DFT results

1. Mo2S3Se (#31): PBE+D3(BJ) lattice constant a 3.179 angstrom, lattice constant b 12.28 angstrom, unit-cell parameter c 5.500 angstrom
2. O3-NaTiO2 (#166), neutral Na-on-Ti antisite (Na_{Ti}), 28-atom supercell, referenced to the pure elements: r2SCAN (remark: doubtful: it includes the strain energy of another functional's geometry) formation energy 0.56 eV